We ran LDA on r2SCAN+rVV10 geometries on a vacuum-separated Hf0.5Zr0.5O2 (112) slab containing 8 cation planes and constructed from the tetragonal structure (space group P42/nmc) (indexed on a 3.6 × 3.6 × 5.2 Å cell, Hf and Zr in alternate planes, with 2 H2O taken up on each face per 37 Å² cell) (remark: not checked against measurements; it may have no barrier to the lower form; sensitive to the arrangement of H; only metastable) and found that its magnitude of the difference between its faces' vacuum levels is 0.37 eV.
When a vacuum-separated HfO2 (100) slab containing 8 cation planes and constructed from the tetragonal structure (space group P42/nmc) (indexed on a 3.6 × 3.6 × 5.2 Å cell, with 4 H2O taken up on each face per 37 Å² cell) is calculated with r2SCAN+rVV10 (remark: not checked against measurements; it may have no barrier to the lower form; some molecules are loosely bound and turn easily; sensitive to the arrangement of H; only metastable), the magnitude of the difference between its faces' vacuum levels is 0.05 eV.